Calculated properties

## Mg2ZnO3 in P-3m1, +2% [0001] uniaxial strain
GGA-PBE results
a-axis length: 3.017 Å
lattice parameter c: 7.543 Å
density ρ: 4.524 g/cm^3
avg. NN distance r_NN: 2.136 Å
shortest Mg–neighbor distance in the first coordination shell: 2.124 Å
maximum first-shell Mg–neighbour separation r_max: 2.142 Å

## TaSi in P63/mmc
LDA results
a-axis length: 4.338 Å
lattice parameter c: 4.926 Å
density ρ: 8.649 g/cm^3
avg. NN distance r_NN: 2.463 Å
shortest Si–neighbor distance in the first coordination shell: 2.463 Å
maximum first-shell Si–neighbour separation r_max: 2.504 Å

## NiNbO2F2 in C2/c
PBE+U results
a-axis length: 11.29 Å
unit-cell parameter b: 5.352 Å
lattice parameter c: 5.815 Å
conventional unit-cell parameter β: 114.5 °

## Ta3NbC4 in Pmm2, +0.5% [001] uniaxial strain
GGA-PBE results
a-axis length: 3.050 Å
unit-cell parameter b: 5.751 Å
lattice parameter c: 5.320 Å
density ρ: 12.17 g/cm^3
avg. NN distance r_NN: 2.275 Å
shortest Nb–neighbor distance in the first coordination shell: 2.281 Å